Calculated properties

compound & symmetry & case & functional & remark & surface energy per unit area [J/m2] \\
\hline
V5WRu4 & P4/mmm & (101) surface, 11.7 Å film & HSE06 & doubtful: it includes the strain energy of another functional's geometry & 3.0 \\
rhombohedral Ni$_{2}$CuAl$_{2}$(11$\bar{2}$0) slab & R3m & film thickness 5.3 Å & PET-OMat-S (machine-learned potential) & - & 1.5 \\
orthorhombic Mg$_{5}$La$_{6}$Ag(010) slab & Cmmm & film thickness 16.5 Å & BEEF-vdW & doubtful: it includes the strain energy of another functional's geometry & 0.9 \\
orthorhombic Sr$_{2}$Zn$_{3}$O$_{5}$(010) slab & Immm & film thickness 6.3 Å & rigid-ion Morse (force field) & - & 0.9 \\